Simulation summary

## FeCu7 (space group I4/mmm)
PBEsol+SOC results
magnetic moment: 0.36 μB per atom